formula, case, theory, remark, Bader charge of the reacting Cu atom at the transition state [e], Bader charge of the reacting O atom at the transition state [e], Bader charge of the reacting Hf atom at the transition state [e], Bader charge of the reacting Cl atom at the transition state [e]
bare Cu(111), "reaction [CH3O3S]* + HfCl4 → Cl* + [CH3O3S]HfCl3* at a full inhibitor layer of methanesulfonic acid (bound by MeSO3H → CH3SO3* + ½ H2; 5.4 per nm²), 1.48 nm² cell", r²SCAN+rVV10, the reference layer relaxed to a lower form, 0.07, -1.38, 2.50, -0.61